Calculated properties

Calculations on Mg4VO5 (space group I4/m) with HSE06 (remark: not the ground state) yield an E_f of -2.7 eV atom⁻¹.
Calculations on SrMgAu (space group Pnma, #62) with PET-OMat-S (machine-learned potential) yield an E_f of -0.6 eV atom⁻¹.